According to PBE, a B-for-C substitution (B_C) (site 1 of 2) in Al₂Ti₅C₃ MAX phase (16.7% B-doped) has an electronic DOS in a window of about ±0.4 eV centered on the Fermi energy of 0.443 states/eV per atom.
According to PBE, a (112̄0)-oriented surface of HgCd₂S₂Se (space group P3m1, no. 156) (slab thickness = 8.6 Å) has a surface energy σ of 0.2 J/m2.
At the PET-MAD-S 1.6 (machine-learned potential) level, MgCd₂S₃ (magnesium cadmium sulfide) (space group Cm, no. 8) shows an atomic volume of 24 Å^3/atom.
According to PBE+D4, an ultrathin sheet of InSbSe₃ (space group R3m, no. 160) (2-layer) has a cleavage energy Ecl of 0.4 J/m2.
At the MACE-MPA-0 (machine-learned potential) level, a Sb-for-Te substitution (Sb_Te) in PtTe (platinum telluride) (space group R3̄m, no. 166) (1 of 14 replaced) (remark: doubtful: it includes the strain energy of another functional's geometry) shows an energy of substitution of 0.3 eV.
According to r2SCAN, a (010)-oriented surface of orthorhombic nickel monogermanide (slab thickness = 3.5 Å) (remark: doubtful: it includes the strain energy of another functional's geometry) has a surface energy σ of 1.4 J/m2.
At the r2SCAN+SOC level, a (001)-oriented surface of palladium (Pd) (slab thickness = 13.7 Å) shows an electronic DOS in a window of about ±0.2 eV centered on the Fermi energy of 1.983 states/eV per atom.
At the PBEsol level, the Mo-Ti compound MoTi (space group Pm3̄m, no. 221) shows a unit cell dimension a of 3.125 Å, a ρ_calc of 7.824 g/cm³, a mean nearest-neighbour distance of 2.706 Å and a minimum nearest-neighbour distance of 2.706 Å.
At the PET-OMat-S (machine-learned potential) level, Sb₃As (space group R3̄m, no. 166) shows a mixing energy relative to Sb and As in the R3̄m structure of 9.461 meV/atom.
At the PET-OMat-S (machine-learned potential) level, a (110)-oriented surface of Rh-Cu-Al compound RhCuAl₂ (space group P4/mmm, no. 123) (slab thickness = 4.2 Å) shows a surface energy σ of 1.4 J/m2.
According to MACE-MPA-0+D3(BJ) (machine-learned potential), PbCdI₄ (lead cadmium iodide) (space group P2/m, no. 10) has a heat of formation of -0.9 eV atom⁻¹.
According to vdW-DF-cx, a Zn-for-Al substitution (Zn_Al) (site 2 of 3) in Al₃GaO₆ (aluminum gallium oxide) (space group R3, no. 146) (1 of 12 replaced) has a net μ_spin per cell of 1 Bohr magnetons and a largest local magnetic moment (spin contribution) of 0.104 Bohr magnetons.